DFT results

1. ScLaCrGa6 [F-43m]: PBE magnetization M 0.2 Bohr magnetons per atom